First-principles data

Y6As3TeSe2 (C2/m) / r²SCAN+rVV10 / absorptive part of the interband relative permittivity at 3 eV: 6.8 / absorptive part of the interband relative permittivity at 5 eV: 9.1